P21/c-ZrO2, fully relaxed cell by r²SCAN+rVV10 (remark: not checked against measurements) -> ΔE relative to the polar Pca2_1 phase -34.2 meV per formula unit